Calculated properties

* lead(II) arsenite (PbAs2O4) (#14): r2SCAN+rVV10 net magnetization 0.00 Bohr magnetons per atom
* distrontium iridium tetroxide (Sr2IrO4) (#139): r2SCAN (remark: the magnetic order is undecided) net magnetization 0.13 Bohr magnetons per atom; vs experiment: Sr2IrO4 (I41/acd): saturation moment per atom = 0.0071 μB (polycrystal, 5 K, weak ferromagnet, moment at 70 kOe, vibrating sample magnetometer)